DFT results

Zn/Sb co-substituted anatase TiO2 with 1 Zn and 2 Sb on the Ti sublattice per 16 f.u., lowest arrangement found, stress-free; r²SCAN+rVV10 (remark: this method missed its lab check; the rutile cell can't hold a distortion that may lower it; these methods wrongly put other TiO2 phases below rutile); relative energy (rutile = 0) 55.3 meV per formula unit